r²SCAN run on Y3Pt4Ga7 in C2/m finished: Y 4d orbital occupancy per atom = 2.0, normalized first moment of the occupied Y 4d projected density of states about EF = -2.81 eV, Pt 5d orbital occupancy per atom = 8.9, normalized first moment of the occupied Pt 5d projected density of states about EF = -3.79 eV, Ga 4s orbital occupancy per atom = 1.1, normalized first moment of the occupied Ga 4s projected density of states about EF = -6.85 eV
r²SCAN run on monoclinic Bi4O3(BO3)2 in #14 finished: O 2p orbital occupancy per atom = 5.0, occupied O 2p band center relative to the valence band maximum = -2.88 eV
r²SCAN run on orthorhombic Sc3Mn2Ga9 in #71 finished: Sc 3d orbital occupancy per atom = 1.9, normalized first moment of the occupied Sc 3d projected density of states about EF = -2.03 eV, Mn 3d orbital occupancy per atom = 5.7, normalized first moment of the occupied Mn 3d projected density of states about EF = -2.68 eV, Ga 4s orbital occupancy per atom = 1.0, normalized first moment of the occupied Ga 4s projected density of states about EF = -7.38 eV
r²SCAN+rVV10 run on orthorhombic Y2InAs in #63 finished: Y 4d orbital occupancy per atom = 1.9, In 5s orbital occupancy per atom = 1.1, normalized first moment of the occupied In 5s projected density of states about EF = -5.74 eV, In 5p orbital occupancy per atom = 2.4, normalized first moment of the occupied In 5p projected density of states about EF = -1.92 eV, As 4s orbital occupancy per atom = 1.5